First-principles data

| Crystal | Symmetry | System | Theory | Remark | Result |
|---|---|---|---|---|---|
| Lu4Hf3O12 | P-1 | mobile electrons | HSE06 with spin–orbit coupling | - | Seebeck coefficient at 600 K (doping 1e+18 per cm³) -628 μV/K; Seebeck coefficient at 600 K (doping 1e+19 per cm³) -431 μV/K; Seebeck coefficient at 600 K (doping 1e+20 per cm³) -248 μV/K; Seebeck coefficient at 600 K (doping 1e+21 per cm³) -97 μV/K |
| CdPtF6 | R-3 | holes | HSE06 with spin–orbit coupling | The holes are so heavy that they may hop rather than move in bands, which the calculation assumes | Seebeck coefficient at 600 K (doping 1e+18 per cm³) 842 μV/K; Seebeck coefficient at 600 K (doping 1e+19 per cm³) 643 μV/K; Seebeck coefficient at 600 K (doping 1e+20 per cm³) 445 μV/K; Seebeck coefficient at 600 K (doping 1e+21 per cm³) 243 μV/K |
| FeAsSe | P21/c | mobile electrons | r2SCAN with spin–orbit coupling | The undoped crystal's own electrons and holes change the coefficient by 10 μV/K or more up to 10¹⁹ per cm³ at 600 K and up to 10²⁰ at 900 K, and the second set's often at heavier doping and lower temperature too. Those values hang on the gap, and on giving electrons and holes the same relaxation time. r2SCAN usually makes a gap too narrow | Seebeck coefficient at 600 K (doping 1e+18 per cm³) -144 μV/K; Seebeck coefficient at 600 K (doping 1e+19 per cm³) -488 μV/K; Seebeck coefficient at 600 K (doping 1e+20 per cm³) -365 μV/K; Seebeck coefficient at 600 K (doping 1e+21 per cm³) -191 μV/K |
| MoAlB MAB phase | Cmcm | mobile electrons | HSE06 with spin–orbit coupling | - | Seebeck coefficient at 600 K (doping 1e+18 per cm³) -18 μV/K; Seebeck coefficient at 600 K (doping 1e+19 per cm³) -18 μV/K; Seebeck coefficient at 600 K (doping 1e+20 per cm³) -17 μV/K; Seebeck coefficient at 600 K (doping 1e+21 per cm³) -13 μV/K |
| Ca2Ta2O7 | Fd-3m | electrons | HSE06 with spin–orbit coupling | - | Seebeck coefficient at 600 K (doping 1e+18 per cm³) -665 μV/K; Seebeck coefficient at 600 K (doping 1e+19 per cm³) -468 μV/K; Seebeck coefficient at 600 K (doping 1e+20 per cm³) -278 μV/K; Seebeck coefficient at 600 K (doping 1e+21 per cm³) -123 μV/K |
| Sn3TeSeS | P21/m | mobile electrons | HSE06 with spin–orbit coupling | - | Seebeck coefficient at 600 K (doping 1e+18 per cm³) -412 μV/K; Seebeck coefficient at 600 K (doping 1e+19 per cm³) -234 μV/K; Seebeck coefficient at 600 K (doping 1e+20 per cm³) -90 μV/K |
| Sr4Nb2O9 | P63/m | mobile electrons | r2SCAN with spin–orbit coupling | - | Seebeck coefficient at 600 K (doping 1e+18 per cm³) -726 μV/K; Seebeck coefficient at 600 K (doping 1e+19 per cm³) -528 μV/K; Seebeck coefficient at 600 K (doping 1e+20 per cm³) -332 μV/K; Seebeck coefficient at 600 K (doping 1e+21 per cm³) -147 μV/K |
| LiGa | Fd-3m | electrons | HSE06 with spin–orbit coupling | - | Seebeck coefficient at 600 K (doping 1e+18 per cm³) 1 μV/K; Seebeck coefficient at 600 K (doping 1e+19 per cm³) 0 μV/K; Seebeck coefficient at 600 K (doping 1e+20 per cm³) -10 μV/K; Seebeck coefficient at 600 K (doping 1e+21 per cm³) -70 μV/K |